TASK run on Hg2Zn2Se3Te in #156 finished: conduction-band effective mass = 0.08 mₑ